Simulation summary

formula	system	theory	remark	average Fermi velocity [×10⁵ m/s]
AuCu I	structure optimized with r2SCAN	r2SCAN meta-GGA	the lattice has imaginary phonons at 295 K in one or more functionals	12.4